PBEsol on HSE06 geometries gives the calcium–nitrogen complex (CaZr–NO) in monoclinic ZrO₂ in P2₁/c (charge +2, spin 1/2, on the O site with 3 Zr at a mean 2.09 Å, about C1 symmetry, nucleus: Zr with 7 O at 2.04 to 2.32 Å, 3.12 Å from the atom with the most spin) (remark: the isotropic part lacks core polarization) a ⁹¹Zr dipolar hyperfine term T (A∥ = a_iso + 2T) of -2.71 MHz.